Computed values

- Cs8AgAuBr6 in Immm: r2SCAN+rVV10 (remark: doubtful: it includes the strain energy of another functional's geometry) energy of formation -1.62 eV per atom
- Zr2MoGe2Si4 in C222: DFT-PBEsol energy of formation -0.56 eV per atom
- Pt6Cu2Zn in Fmmm: optB88-vdW energy of formation -0.20 eV per atom
- Mg2HgZnTe4 in Cm: vdW-DF-cx energy of formation -0.52 eV per atom